DFT results

When a (110) slab of Sn4Co [I41/acd] (6.5 Å film) is calculated with r²SCAN (remark: doubtful), the DOS within ~0.2 eV of EF is 0.642 states/eV per atom.